First-principles data

ZrAgGa<sub>2</sub> in P4/mmm; PET-OMAD-S (machine-learned potential); elastic modulus C<sub>44</sub>: 61.56 GPa; ν (Hill average): 0.304; longitudinal wave velocity of the polycrystalline aggregate: 4.542 km/s; S-wave velocity of the polycrystalline material: 2.411 km/s; Debye temperature from elastic wave velocities: 311.4 K
Li2MgZn in Fm-3m; GGA-PBEsol; elastic modulus C<sub>44</sub>: 35.63 GPa; direction-averaged ω<sub>p</sub>: 7.295 eV; orientation-averaged ρλ product: 9.200 10⁻¹⁶ Ω m²; ν (Hill average): 0.267
Ga4PAs2Sb in R3m; MACE-MPA-0 (machine-learned potential); elastic modulus C<sub>44</sub>: 28.03 GPa; ν (Hill average): 0.280; hardness (Vickers, empirical estimate): 4.634 GPa; longitudinal wave velocity of the polycrystalline aggregate: 4.500 km/s; S-wave velocity of the polycrystalline material: 2.490 km/s; Debye temperature from elastic wave velocities: 284.8 K
RbMg4PAs2 in P4/mmm; PET-MAD-S 1.6+D3(BJ) (machine-learned potential); elastic modulus C<sub>44</sub>: 10.53 GPa; ν (Hill average): 0.226; longitudinal wave velocity of the polycrystalline aggregate: 4.443 km/s; S-wave velocity of the polycrystalline material: 2.643 km/s; Debye temperature from elastic wave velocities: 299.2 K
Ti<sub>3</sub>C<sub>2</sub>N in P-3m1; MACE-MPA-0 (machine-learned potential); elastic modulus C<sub>44</sub>: 210.6 GPa; ν (Hill average): 0.213; longitudinal wave velocity of the polycrystalline aggregate: 10.44 km/s; S-wave velocity of the polycrystalline material: 6.308 km/s; Debye temperature from elastic wave velocities: 963.7 K
TiIrRuGe in I-4m2; PET-OMat-S (machine-learned potential); elastic modulus C<sub>44</sub>: 76.07 GPa; ν (Hill average): 0.340; longitudinal wave velocity of the polycrystalline aggregate: 5.240 km/s; S-wave velocity of the polycrystalline material: 2.583 km/s; Debye temperature from elastic wave velocities: 354.6 K
SrAgIn<sub>2</sub>Ge in I4mm; SevenNet-l3i5 (machine-learned potential); elastic modulus C<sub>44</sub>: 8.34 GPa; ν (Hill average): 0.402; longitudinal wave velocity of the polycrystalline aggregate: 2.982 km/s; S-wave velocity of the polycrystalline material: 1.208 km/s; Debye temperature from elastic wave velocities: 137.8 K
aluminium niobate in I4<sub>1</sub>md; PET-MAD-S 1.6 (machine-learned potential); elastic modulus C<sub>44</sub>: 116.5 GPa; ν (Hill average): 0.281; longitudinal wave velocity of the polycrystalline aggregate: 8.699 km/s; S-wave velocity of the polycrystalline material: 4.800 km/s; Debye temperature from elastic wave velocities: 731.4 K